We ran r2SCAN+D3(BJ) on Ti_Nb (next to 8 Nb) in Nb3Ru in P4/mmm, #123 (1 in every 24 substituted) and found that its density of states N(E) averaged over approximately E_F ± 0.4 eV is 0.601 states/eV per atom.
When the (0001) surface of Co2Se3 (dicobalt triselenide) in R-3c, #167 (7.7 Å thick film) is calculated with DFT-r2SCAN, the E_vac − E_CBM is 5.5 eV.
We ran DFT-PBEsol on a MnFe3Ni(1 1 0) slab in I4mm, #107 (3.9 Å thick film) (remark: doubtful) and found that its vacuum work function is 4.8 eV.
We ran DFT-PBEsol on a Nb2Sn(0 0 1) slab in I4/mmm, #139 (18.1 Å thick film) and found that its E_surf is 3.4 J m⁻².
We ran vdW-DF-C09 on an Ag3Al7(1 1 0) slab in C2/m, #12 (8.7 Å thick film) and found that its density of states N(E) averaged over approximately E_F ± 0.2 eV is 0.312 states/eV per atom.
When a Na2SrCoO4(1 0 0) slab in I-4, #82 (14.2 Å thick film) is calculated with r2SCAN+rVV10, the E_vac − E_CBM is 4.9 eV.
When a 2D sheet of CrGe2F6 in P-1, #2 (1-layer-thick film) is calculated with HSE06+SOC, the maximum site-projected spin moment is 3.753 Bohr magnetons and the maximum absolute local orbital moment is 0.032 Bohr magnetons.
When neutral Sb_Pt in PtSiSb in Pbca, #61 (24-atom host supercell) is calculated with DFT-HSE06, the theoretical gap between the highest occupied and lowest unoccupied levels is 0.000 eV.
When HfTaPtS6 in Cm, #8 is calculated with BEEF-vdW, the density of states N(E) averaged over approximately E_F ± 0.4 eV is 0.418 states/eV per atom.
We ran DFT-HSE06 on the (110) surface of Sr2MgBi2 in Cmc21 (9.4 Å film) and found that its E_surf is 0.7 J m⁻².
We ran DFT-PBEsol on ScAu5 in C2/m and found that its minimum optical phonon frequency ω_min at the Γ point (imaginary modes negative) is 66.79 cm^-1.
We ran DFT-r2SCAN on a Ca2N2I(0 1 0) slab in C2/c, #15 (8.1 Å thick film) and found that its IP is 3.1 eV.
We ran r2SCAN+rVV10 on In_Ga in Sr3Ga3Si2SbO14 in P321, #150 (1 in every 6 substituted) and found that its ΔE_sub is 1.2 eV.
We ran DFT-HSE06 on a (010) film of MgLa2IrO6 (about 8 Å thick, with Se for the outermost O) and found that its theoretical E_g is 0.0 eV.
When the (100) surface of LaIrAl3 in I4mm (6.4 Å film) is calculated with LDA (VWN) (remark: doubtful: it includes the strain energy of another functional's geometry), the E_surf is 1.5 J m⁻².
We ran DFT-HSE06 on Sc6InGa in P4/mmm and found that its density of states N(E) averaged over approximately E_F ± 0.4 eV is 1.157 states/eV per atom.
When a MgScAu2Si2(11-20) slab in P-6m2, #187 (8.4 Å thick film) is calculated with DFT-r2SCAN, the density of states N(E) averaged over approximately E_F ± 0.2 eV is 0.381 states/eV per atom.
We ran DFT-r2SCAN on a (11-20) thin film of Ba2MgAu6Al (thickness ≈ 10 Å, indices referred to the ordered cell, Ag substituted for the outermost Au) and found that its density of states N(E) averaged over approximately E_F ± 0.2 eV is 0.428 states/eV per atom.
We ran DFT-PBEsol on Ga4Sb3As in Cm and found that its theoretical E_g is 0.0 eV. In experiments on GaAs0.25Sb0.75 (alloy, F-43m), the band gap is 0.68 eV (polycrystal, 300 K, optical).
We ran DFT-HSE06 on Pb_Au in RbKAuSb in Amm2, #38 (1 in every 8 substituted) and found that its theoretical max. energy gap near E_F is 0.684 eV, its theoretical gap between the highest occupied and lowest unoccupied levels is 0.684 eV, its net spin magnetic moment per cell is 1 Bohr magnetons and its maximum site-projected spin moment is 0.256 Bohr magnetons.
We ran HSE12 on Pb_Mg (14-fold site) in Mg3La4Ge in P4/mmm, #123 (1 in every 12 substituted) and found that its density of states N(E) averaged over approximately E_F ± 0.4 eV is 0.647 states/eV per atom.
We ran PET-OMat-S (machine-learned potential) on Pt_Pd in PdCu6Zn in P-6m2, #187 (1 in every 6 substituted) and found that its ΔE_sub is -0.2 eV.
We ran BEEF-vdW on a (001) thin film of Y2CoAl4Ge2 (thickness ≈ 10 Å, indices referred to the ordered cell, Sc substituted for the outermost Y) and found that its density of states N(E) averaged over approximately E_F ± 0.2 eV is 0.568 states/eV per atom.
We ran r2SCAN+SOC on Hg_Ga (12-fold site) in Ca3Zn2Ga9 in C2/m, #12 (1 in every 18 substituted) and found that its ΔE_sub is -0.1 eV.